At the DD-PBE0 on HSE06 geometries level, a C vacancy adjacent to P substituting for Si in 4H-SiC (4H polytype, charge 0, spin 1/2, on the quasi-cubic site of C and the quasi-cubic site of Si, about Cs symmetry, nucleus: C with 4 Si at 1.87 to 1.89 Å, 1.89 Å from the atom with the most spin) shows a carbon-13 contact hyperfine coupling of 19.4 MHz, a ¹³C anisotropic hyperfine parameter b (A∥ = a + 2b) of 3.79 MHz and a spin density integrated over the atom's Voronoi cell of 0.041 electrons.